Simulation summary

[BEEF-vdW on rev-vdW-DF2 geometries] clean Rh(111), ordered monolayer of the thiol C12H10S (R-SH → RS* + ½ H2, R = biphenyl-4-yl) (remark: this kind of calculation missed its lab check): most stable coverage by energy per molecule (among 3.22, 4.02 and 4.6) = 3.22 molecules/nm²
[rev-vdW-DF2] clean Au(111), ordered monolayer of the phosphonic acid C7H9O3P (R-PO(OH)2 → RPO3H* + ½ H2, R = benzyl) (remark: this kind of calculation missed its lab check; without the herringbone reconstruction): most stable coverage by energy per molecule (among 3.43, 3.92 and 4.58) = 3.43 molecules/nm²